- TaVN2 (P-6m2), (11-20) surface, 4.3 Å film: DFT (PBEsol) net magnetization 0.26 μB per atom
- ferroelectric LiTaO₃, neutral V_Li defect, 40-atom cell: DFT (PBEsol) net μ_spin per cell 0.999 μB, highest spin magnetic moment among all atomic sites 0.106 μB
- Rb2SnF6 (P-3m1), (11-20) surface, 9.3 Å film: PW91 E_vac − E_VBM 7.97 eV
- GaAl₃N₄ (#6), C_N defect (site 2 of 4), 1 in 16: DFT (PBEsol) net μ_spin per cell 0.999 μB, highest spin magnetic moment among all atomic sites 0.275 μB
- gamma-Nb₄N₃(100) slab, 4.4 Å film: DFT (PBEsol) work function Φ 3.25 eV
- Zr₃C₂N(101̄0) slab (#182), 4.9 Å film: DFT-LDA (remark: doubtful: it includes the strain energy of another functional's geometry) surface energy γ 3.14 J/m^2
- Co, (001) film, about 9 Å thick: DFT (PBEsol) density of states N(E) averaged over approximately EF ± 0.2 eV 1.183 states/eV per atom, spin polarization near the Fermi level -75.65 %, highest spin magnetic moment among all atomic sites 1.826 μB
- Ge₂SSe, neutral Se_Ge defect (next to 2 S and 1 Se) in a sheet, 32-atom cell: DFT (r2SCAN) (remark: doubtful) conduction band minimum below the vacuum level 3.87 eV
- CdZnTe₂(112̄0) slab (#156), 4.5 Å film: DFT (PBE) conduction band minimum below the vacuum level 3.23 eV
- perovskite CaTiO₃(001) slab (#62), 10.7 Å film: DFT (PBEsol) conduction band minimum below the vacuum level 3.43 eV
- HfZrTiN3 (C2), C substituting for N (site 2 of 3), 1 in 15: DFT (PBEsol) ΔE_sub 1.67 eV
- ZrNF(110) slab (#216), 9.1 Å film: DFT (PBEsol) surface energy γ 1.08 J/m^2
- rocksalt ScSb(001) slab, 11.5 Å film: DFT (PBEsol) density of states N(E) averaged over approximately EF ± 0.2 eV 0.196 states/eV per atom
- Mg₂Cu₃Zn (#166): DFT-LDA (remark: doubtful: the average over energy may be far from the value at the Fermi level itself, and can even change the other way) density of states N(E) averaged over approximately EF ± 0.4 eV 0.389 states/eV per atom
- Cd2SeTe (P3m1), (11-20) surface, 8.8 Å film: HSEsol conduction band minimum below the vacuum level 3.76 eV
- TaNbP₂ (#25): MACE-MPA-0 (machine-learned potential) G_VRH 120.4 GPa, Young's modulus (Voigt–Reuss–Hill average) 303.5 GPa
- alpha-quartz SiO₂, neutral V_Si defect, 27-atom cell, Si-rich: DFT (PBEsol) defect formation energy 16.33 eV
- MnNbP₂ (#164): DFT (PBE) density of states N(E) averaged over approximately EF ± 0.2 eV 0.577 states/eV per atom, Fermi-surface average of vF 3.108 10⁵ m/s, spin polarization near the Fermi level -13.72 %, highest spin magnetic moment among all atomic sites 2.043 μB
- ZnO: MACE-MPA-0 (machine-learned potential) E_form -1.57 eV/atom; vs experiment: formation enthalpy = -348.3 kJ/mol (zincite, 298 K)
- WReO₆ (#123), neutral Hᵢ defect, 32-atom cell, from the pure elements: DFT (PBE) defect formation energy 1.83 eV
- ScAl₂N₃ (#164), neutral V_N defect (next to 1 Al and 4 Sc), 36-atom cell: r²SCAN0 computed electronic gap between occupied and empty levels 0.000 eV
- Bi₃SbAs₂Se₃Te₆, sheet: revTPSS (remark: doubtful) E_vac − E_VBM 5.52 eV
- Pb₂SSe (#123): DFT (r2SCAN) mean atomic volume 28.1 Å3/atom
- MoNi (P4/mmm), (101) surface, 10.7 Å film: DFT (PBEsol) surface energy γ 2.57 J/m^2
- 6H-ZnS (P63mc), neutral S vacancy (site 1 of 3), 36-atom cell, Zn-rich: PW91 (remark: doubtful: it includes the strain energy of another functional's geometry) defect formation energy 2.12 eV
- C49 HfSi₂ (#63), neutral Hf_Si defect (next to 6 Hf and 2 Si), 30-atom cell, Si-rich: DFT (r2SCAN) defect formation energy 2.82 eV
- WMoTe4 (Pmmn): rev-vdW-DF2 E_form -0.16 eV/atom
- InGa₂AlO₆ (#146), Cd_Al defect, 1 in 4: DFT (r2SCAN) unit-cell parameter a 5.129 angstrom, cell length c 13.71 angstrom, mean distance between the dopant and its 6 nearest neighbours 2.202 angstrom, relative variation of the volume per atom 2.812 %
- Si2AsP3O14 (P1): DFT (PBEsol) effective mass of electrons 0.73 m0
- SnBiSbTe₄ (#160), sheet, 2 layers: DFT-LDA hole effective mass (harmonic mean over directions) 0.308 m0
- In, (001) film, about 7 Å thick, with Sn for the outermost In: DFT (r2SCAN) computed band-gap energy 0.00 eV
- PdNiGe₂(100) slab (#31), 3.6 Å film: DFT (r2SCAN) density of states N(E) averaged over approximately EF ± 0.4 eV 0.543 states/eV per atom